DFT results

Crystal & Symmetry & System & observed & Theory & Remark & Average electron effective mass [mₑ] \\
\hline
In2GaAlN4 & P3m1 & +1.6% biaxial strain in the (0001) plane, other dimensions held & - & DFT-PBEsol & - & 0.08 \\
CuAgAl2Se4 & #82 & (001) biaxial strain, ε = +2% & - & DFT-PBEsol & - & 0.11 \\
InAlPAs & #25 & - & - & DFT-PBE & - & 0.11 \\
hafnium zirconate & #115 & uniaxially strained by +1.6% along [110], zero transverse strain & - & DFT-r2SCAN & - & 0.90 \\
β-NbNO & - & ε_biax = +3% in the (001) plane, all other strains zero & - & r²SCAN+rVV10 & doubtful & 1.36 \\
CdZn3SSe3 & #160 & - & - & GLLB-SC & - & 0.13 \\
lutetium orthotantalate & #115 & - & - & revPBE & doubtful & 0.67 \\
Ga4PAs3 & #8 & - & GaP0.25As0.75 (alloy, F-43m): electron mass = 0.15 m_e (5.7e+18 carriers per cm³, 300 K, n-type, reflectivity and Faraday rotation) & AM05 & - & 0.03 \\
Ba2HfPbO6 & #123 & - & - & PW91 & - & 0.17 \\
ScGaAl4N6 & #8 & - & - & DFT-PBE & - & 0.30 \\
Sn2HfTiO6 & #38 & - & - & DFT-PBEsol & - & 0.96 \\
Ge9Si & #119 & - & - & DFT-PBEsol & doubtful: the gap is so narrow that the bands may be inverted & 0.01 \\